Calculated properties

Q: What does DFT (PBEsol) give for diffusion of the pair of substitutional Sb and a vacancy on Si sites along the Σ3 (111)[1-10] symmetric tilt grain boundary in fluorite NiSi2 (remark: not checked against measurements)?
A: The migration activation energy Ea,m parallel to [1-10] is 2.11 eV, the migration activation energy Ea,m parallel to [11-2] is 2.11 eV, the migration barrier along the easiest direction, referenced to bulk is 0.68 eV and the migration barrier in the easiest direction minus the bulk's, plus the segregation energy is 0.28 eV.

Task: estimate the RPBE on r2SCAN geometries result for vacancy-mediated La diffusion in Ti2N in P4_2/mnm, tetragonal (substitutional on the Ti site, paired with V_Ti) (remark: not checked against measurements; activation energies built on it missed their lab check).
Answer: energy barrier for migration parallel to [001] 3.15 eV, upper bound on the 3D migration barrier 3.55 eV and highest saddle-point energy for solute jumps, relative to the most stable solute–vacancy pair 3.15 eV

Task: estimate the PBEsol on r2SCAN geometries result for vacancy-mediated Cr diffusion in Mo3Al in Pm-3n, cubic (substitutional on the Mo site, paired with V_Mo) (remark: not checked against measurements; an upper bound; activation energies built on it missed their lab check).
Answer: activation energy for migration in three dimensions 3.16 eV and highest saddle-point energy for solute jumps, relative to the most stable solute–vacancy pair 3.07 eV

Task: estimate the DFT (PBEsol) result for substitutional P–V_Ru pair diffusion along the Σ3 (112)[1-10] symmetric tilt grain boundary in CsCl-type RuAl (remark: not checked against measurements; the defect's lowest form includes an antisite, and might come apart; a path might leave an antisite behind).
Answer: migration activation energy Ea,m parallel to [1-10] 2.48 eV and migration activation energy Ea,m parallel to [11-1] 3.38 eV

Task: estimate the PBEsol on r2SCAN geometries result for vacancy-mediated vanadium diffusion in RuSi in Pm-3m, cubic (substitutional on the Si site, paired with V_Si) (remark: not checked against measurements; a moment differs between the k-meshes; activation energies built on it missed their lab check).
Answer: activation energy for migration in three dimensions 3.88 eV

Q: What does r2SCAN meta-GGA give for Os_i migration in Ni3Si in Pm-3m, cubic (remark: not checked against measurements; a lower path may be missing)?
A: The barrier to migration parallel to the (010) plane is 1.27 eV, the activation energy for migration in three dimensions is 1.46 eV and the transition-state solution energy of Os, highest saddle, vs. elemental bulk Os is 6.14 eV.

Task: estimate the RPBE on r2SCAN geometries result for vacancy-mediated vanadium diffusion in HfN in Fm-3m, cubic (substitutional on the Hf site, paired with V_Hf) (remark: not checked against measurements; activation energies built on it missed their lab check).
Answer: activation energy for migration in three dimensions 3.50 eV and highest saddle-point energy for solute jumps, relative to the most stable solute–vacancy pair 2.97 eV

Task: estimate the optB86b-vdW on r2SCAN geometries result for Pt_i migration in WC in P-6m2, hexagonal (remark: not checked against measurements).
Answer: barrier to migration parallel to the (001) plane 1.74 eV, upper bound on the 3D migration barrier 3.93 eV, transition-state solution energy of Pt, highest saddle, vs. elemental bulk Pt 13.41 eV, true interstitial energy above the ground-state configuration on a host lattice site 0.40 eV and activation energy for migration as a true interstitial, with no stop on a host atom's site 3.84 eV

Task: estimate the HSE06 hybrid DFT result for Pt migration by the interstitial mechanism in MgO in Fm-3m (path: the lowest for long-range travel, charge 0) (remark: not checked against measurements).
Answer: E_mig 0.88 eV, pressure derivative of the migration barrier, dE_m/dP 0.2 Å3, strain derivative of the migration barrier for biaxial strain in the (001) plane (tensile positive), minimum over orientations -39 meV/%, biaxial strain sensitivity of the activation energy for migration, (001) plane, tension positive, signed maximum over orientations 67 meV/%, (∂Em/∂ε)_min over orientations, uniaxial stress along [110], tension positive -34 meV/% and (∂Em/∂ε)_max over orientations, uniaxial stress along [110], tension positive 66 meV/%

Task: estimate the RPBE on r2SCAN geometries result for vacancy-mediated Sn diffusion in Ni2Al3 in P-3m1, trigonal (Sn substituting for Ni together with an Ni vacancy as the initial state, whose lowest-energy solute-vacancy complex places Sn on an Al site) (remark: not checked against measurements; an upper bound; activation energies built on it missed their lab check).
Answer: barrier to migration parallel to the (001) plane 2.39 eV, upper bound on the 3D migration barrier 2.70 eV and highest saddle-point energy for solute jumps, relative to the most stable solute–vacancy pair 1.79 eV

Q: What does PBEsol on r2SCAN geometries give for vacancy-mediated Sb diffusion in TiAl3 in I4/mmm, tetragonal (substitutional on the Al site, paired with V_Al) (remark: not checked against measurements; an upper bound; activation energies built on it missed their lab check)?
A: The barrier to migration parallel to the (001) plane is 0.89 eV, the upper bound on the 3D migration barrier is 1.66 eV and the highest saddle-point energy for solute jumps, relative to the most stable solute–vacancy pair is 0.77 eV.

Task: estimate the DD-PBE0 result for diffusion of the pair of substitutional As and a vacancy on Si sites along the Σ19 (331)[1-10] symmetric tilt grain boundary in diamond-cubic Si (charge 0) (remark: not checked against measurements; its electronic state is unsure).
Answer: migration activation energy Ea,m parallel to [1-10] 1.68 eV, migration barrier along the easiest direction, referenced to bulk 0.58 eV and migration barrier in the easiest direction minus the bulk's, plus the segregation energy -0.40 eV

Task: estimate the optB86b-vdW on r2SCAN geometries result for vacancy-mediated Fe diffusion in VN in P-6m2, hexagonal (substitutional on the N site, paired with V_N) (remark: not checked against measurements; an upper bound; activation energies built on it missed their lab check).
Answer: barrier to migration parallel to the (001) plane 3.34 eV, upper bound on the 3D migration barrier 4.44 eV and highest saddle-point energy for solute jumps, relative to the most stable solute–vacancy pair 2.92 eV

Task: estimate the optB86b-vdW on r2SCAN geometries result for vacancy-mediated Ir diffusion in W in Im-3m, cubic (substitutional on the W site, paired with V_W) (remark: not checked against measurements).
Answer: activation energy for migration in three dimensions 1.64 eV, highest saddle-point energy for solute jumps, relative to the most stable solute–vacancy pair 1.09 eV and vacancy–solute binding energy, positive for attraction 0.70 eV

Q: What does r2SCAN meta-GGA give for N_i migration in rutile SnO2 in P4_2/mnm, tetragonal (path: the lowest for long-range travel along one line, charge +1) (remark: a change of spin could lower the barrier; not checked against measurements)?
A: The E_mig is 1.32 eV.

Q: What does RPBE on r2SCAN geometries give for Au_i migration in V2N in P-31m, trigonal (remark: not checked against measurements)?
A: The barrier to migration parallel to the (001) plane is 2.33 eV, the activation energy for migration in three dimensions is 2.94 eV and the transition-state solution energy of Au, highest saddle, vs. elemental bulk Au is 8.28 eV.